{"formula": "InSi5", "sg": "P4/mmm", "xc": "r²SCAN", "density of states within about 0.2 eV of the Fermi level [states/eV per atom]": 0.404, "Drude plasma energy (mean over directions) [eV]": 11.47, "Drude plasma energy (in the basal plane) [eV]": 12.01, "Drude plasma energy (along c) [eV]": 10.30, "resistivity times mean free path, ρλ (mean over directions) [10⁻¹⁶ Ω m²]": 5.635, "resistivity times mean free path, ρλ (in the basal plane) [10⁻¹⁶ Ω m²]": 5.177}
{"formula": "Mg₃S₂SeTeZn", "sg": "#25", "xc": "r²SCAN", "density [g/cm³]": 3.385, "mean distance to the nearest neighbour [Å]": 2.476, "lattice constant a [Å]": 4.155, "lattice constant b [Å]": 8.360, "lattice constant c [Å]": 5.776, "mean distance from Te to its 4 nearest neighbours [Å]": 2.734}
{"formula": "HfSiTi", "sg": "#129", "xc": "WC", "formation energy [eV per atom]": -0.8}
{"formula": "Al₂CaO₄", "sg": "#63", "xc": "MACE-MPA-0 (machine-learned potential)", "formation energy [eV per atom]": -3.1, "observed": "Al2CaO4 (P21/c): formation enthalpy -2326.3 kJ/mol, or -3.4444 eV/atom (298.15 K)"}